First-principles data

compound, system, theory, remark, "TS energy shift, covered minus clean surface, gas-referenced [eV]"
CH3CH2OH(a) → CH3CH2O(a) + H(a) on Rh(111) precovered with 1.3 hexafluoroacetylacetonato ligands/nm², "1.57 nm² cell, hfac: hexafluoroacetylacetonate", optB88-vdW//rev-vdW-DF2, the same calculation in rev-vdW-DF2 missed its lab check on clean surfaces' barriers; the clean surface's cell may differ in width, -0.18